DFT results

When CuSe6V2 (C2/m, monoclinic) is calculated with r2SCAN+rVV10, the near-Fermi-level density of states (DOS, window half-width ≈ 0.2 eV) is 0.410 states/eV per atom.
When Hg2ZnSb2 (P3m1) (-1% biaxial strain in the (0001) plane) is calculated with PBEsol, the near-Fermi-level density of states (DOS, window half-width ≈ 0.2 eV) is 0.408 states/eV per atom, the strain-induced change in total energy is 1.461 meV atom⁻¹ and the avg. in-plane stress (+ = tension) is -0.810 GPa.
We ran r2SCAN on Ag2GaY4Zn (R-3m, rhombohedral) (+1.12% [1-100]/[11-20] shear strain) and found that its near-Fermi-level density of states (DOS, window half-width ≈ 0.2 eV) is 0.643 states/eV per atom, its strain-induced change in total energy is 0.303 meV atom⁻¹ and its σ_shear is 0.374 GPa.
When H3Ni (Pm-3m, cubic) is calculated with rSCAN, the near-Fermi-level density of states (DOS, window half-width ≈ 0.2 eV) is 0.211 states/eV per atom and the Fermi velocity averaged over the Fermi surface is 6.228 10⁵ m/s.
When SrAuAs (P-6m2) (-1.2% biaxial strain in the (0001) plane) is calculated with HSE03+SOC, the near-Fermi-level density of states (DOS, window half-width ≈ 0.2 eV) is 0.203 states/eV per atom, the Fermi velocity averaged over the Fermi surface is 4.122 10⁵ m/s, the strain-induced change in total energy is 4.530 meV atom⁻¹ and the avg. in-plane stress (+ = tension) is -2.412 GPa.
We ran r2SCAN+SOC on InPt2Y2 (P4/mbm, tetragonal) (+1.5% equibiaxial strain in (001)) (remark: doubtful) and found that its near-Fermi-level density of states (DOS, window half-width ≈ 0.2 eV) is 0.476 states/eV per atom and its strain-induced change in total energy is 4.718 meV atom⁻¹.
When Pt4S (P-421c, tetragonal) (at p = 2.5 GPa) is calculated with r2SCAN, the near-Fermi-level density of states (DOS, window half-width ≈ 0.2 eV) is 0.470 states/eV per atom.
We ran PBEsol on CoPt2Pd2 (I4/mmm) and found that its near-Fermi-level density of states (DOS, window half-width ≈ 0.2 eV) is 1.289 states/eV per atom, its degree of spin polarisation around E_F is -18.81 % and its maximum local spin moment is 1.961 μB.
We ran LDA on Fe3Ga4Ru (P4/mmm, tetragonal) and found that its near-Fermi-level density of states (DOS, window half-width ≈ 0.2 eV) is 1.067 states/eV per atom, its degree of spin polarisation around E_F is -54.96 % and its maximum local spin moment is 0.766 μB.
When NbMoTe4 (Amm2) is calculated with r2SCAN+rVV10, the near-Fermi-level density of states (DOS, window half-width ≈ 0.2 eV) is 0.542 states/eV per atom.
We ran PBEsol on AlNi5 (Cmmm, orthorhombic) and found that its near-Fermi-level density of states (DOS, window half-width ≈ 0.2 eV) is 1.156 states/eV per atom, its degree of spin polarisation around E_F is -41.31 % and its maximum local spin moment is 0.263 μB.
We ran r2SCAN+rVV10 on La2LuNiAl3Ge2 (Amm2) and found that its near-Fermi-level density of states (DOS, window half-width ≈ 0.2 eV) is 0.459 states/eV per atom.